According to PBE, α-trisilicon tetranitride in P31c ((0001) in-plane biaxial strain of +0.5%) has a strain normal to the (0001) plane of -0.271 %. According to PBEsol, MgZnNF in P-6m2 ((0001) in-plane biaxial strain of -2%) has a strain normal to the (0001) plane of 1.087 %. According to PBE, HfTaFe4 in P6_3mc ((0001) in-plane biaxial strain of +0.75%) has a strain normal to the (0001) plane of -0.424 %. At the PBE level, Hf5CN4 in R-3m (-0.8% biaxial strain in the (0001) plane) shows a strain normal to the (0001) plane of 0.609 %. At the r2SCAN+rVV10 level, Mo4SSeTe6 in P3m1 ((0001) in-plane biaxial strain of +1.6%) shows a strain normal to the (0001) plane of -0.922 %. According to PBE+D3(BJ), ordered GaSe0.25S0.75 in P3m1 ((0001) in-plane biaxial strain of +1%) has a strain normal to the (0001) plane of -0.487 %. At the PBE level, GaAl7N8 in P3m1 (-1.5% biaxial strain in the (0001) plane) shows a strain normal to the (0001) plane of 0.773 %. According to PBEsol, Cd8Se5Te3 in P3m1 (-1% biaxial strain in the (0001) plane) has a strain normal to the (0001) plane of 0.906 %. At the PBEsol level, ordered Si0.5Ge0.5 in R-3m ((0001) in-plane biaxial strain of -0.5%) shows a strain normal to the (0001) plane of 0.214 %. At the PBE level, Cd3Hg2Zn2Te7 in R3m ((0001) in-plane biaxial strain of +0.75%) shows a strain normal to the (0001) plane of -0.526 %. At the PBE+D3(BJ) level, antimony tritelluride (Sb2Te3) in R-3m ((0001) in-plane biaxial strain of -0.5%) shows a strain normal to the (0001) plane of 0.527 %. At the PBE+D3(BJ) level, WMoS2Te2 in P3m1 ((0001) in-plane biaxial strain of -1.5%) shows a strain normal to the (0001) plane of 0.588 %. According to PBE, HfMoN2 in P-6m2 ((0001) in-plane biaxial strain of -3%) has a strain normal to the (0001) plane of 1.436 %. According to PBE, NiMoAl10 in P312 ((0001) in-plane biaxial strain of -0.5%) has a strain normal to the (0001) plane of 0.509 %. At the PBE level, CaCdZnS3 in P3m1 ((0001) in-plane biaxial strain of -1%) shows a strain normal to the (0001) plane of 0.753 %. At the PBEsol level, TiHf3C3N in R3m ((0001) in-plane biaxial strain of +1%) shows a strain normal to the (0001) plane of -0.523 %.